Computed values

Compound	Case	Functional	Remark	log k (base 10, k in s⁻¹) for the surface reaction from the adsorbed state at 250 °C
non-crystalline SiO2 with 4.1 surface OH groups per square nanometer	reaction O-[C4H12NSi]* + HfCp2Me2 → O-Hf(C5H5)2Me* + [C4H12NSi]Me (HfCp2Me2 = bis(cyclopentadienyl)dimethylhafnium) at a full inhibitor layer of bis(dimethylamino)dimethylsilane (bound by SiMe2(NMe2)2 + H* → SiC4H12N* + C2H7N; 2.1 per nm²), less one molecule per cell,, 1.45 nm² surface unit cell, gas-phase pressure of 10 Pa	transition-state theory on optB88-vdW//r2SCAN+rVV10	not checked against measurements; a higher saddle may lie on the way; from a constrained structure, not a true saddle; one patch of a glass that a learned potential made; the reference layer relaxed to a lower form; the slab has a lower form; with estimated vibrations	-17.1
amorphous HfO2 with 6.7 OH per nm²	reaction O-[C4H12NSi]* + Hf(OtBu)4 → O-Hf(OtBu)3* + [C4H12NSi]OtBu (Hf(OtBu)4 = tetrakis(tert-butoxo)hafnium) at a full inhibitor layer of bis(dimethylamino)dimethylsilane (bound by SiMe2(NMe2)2 + H* → SiC4H12N* + C2H7N; 1.7 per nm²), less one molecule per cell,, 1.19 nm² cell, gas at 10 Pa	transition-state theory on optB88-vdW//r2SCAN+rVV10	not checked against measurements; crowded by its periodic images; from a constrained structure, not a true saddle; one patch of a glass that a learned potential made; with estimated vibrations	-3.8
NH2/NH-terminated amorphous Si3N4 (4.3 NH2/nm², 4.3 NH/nm²)	reaction [C2H3O2]* + Hf(NEtMe)4 → NEtMe* + [C2H3O2]Hf(NEtMe)3 (Hf(NEtMe)4 = tetrakis(ethylmethylamido)hafnium) at a full inhibitor layer of acetic acid (bound by AcOH + NH2* → C2H3O2* + NH3; 4.3 per nm²), 1.16 nm² surface unit cell, gas-phase pressure of 10 Pa	transition-state theory on HSE06-D3(BJ)//r2SCAN+rVV10	not checked against measurements; crowded by its periodic images; from a constrained structure, not a true saddle; its edge-sharing tetrahedra may be unusually reactive; one patch of a glass that a learned potential made; the slab has a lower form; with estimated vibrations	-18.9
Ru (0001), bare	reaction Ta(NMe2)5 → Ta(NMe2)4* + NMe2* (Ta(NMe2)5 = pentakis(dimethylamido)tantalum) at a full inhibitor layer of (dimethylamino)trimethylsilane (bound by SiMe3(NMe2) → SiC5H14N* + ½ H2; 1.9 per nm²), less one molecule per cell,, 1.57 nm² surface unit cell, gas-phase pressure of 10 Pa	transition-state theory on rev-vdW-DF2//r2SCAN+rVV10	not checked against measurements; an unconfirmed saddle; with estimated vibrations	0.6
non-crystalline Al2O3 with 7.2 surface OH groups per square nanometer	reaction Mo(CO)6 → Mo(CO)5* + CO at a full inhibitor layer of CF3COOH (bound by CF3COOH + OH* → C2O2F3* + H2O; 3.6 per nm²), less one molecule per cell,, 1.11 nm² surface unit cell, gas-phase pressure of 10 Pa	transition-state theory on rev-vdW-DF2//r2SCAN+rVV10	not checked against measurements; one patch of a glass that a learned potential made; the slab has a lower form; with estimated vibrations	-3.1
bare W(110)	reaction Hf(NMe2)4 → Hf(NMe2)3* + NMe2* (Hf(NMe2)4 = tetrakis(dimethylamido)hafnium) at a full inhibitor layer of HCOOH (bound by HCOOH → CHO2* + ½ H2; 7.4 per nm²), less one molecule per cell,, 1.48 nm² cell, gas at 10 Pa	transition-state theory on rev-vdW-DF2//r2SCAN+rVV10	not checked against measurements; the inhibitors move aside, over an unknown barrier; with estimated vibrations	-8.3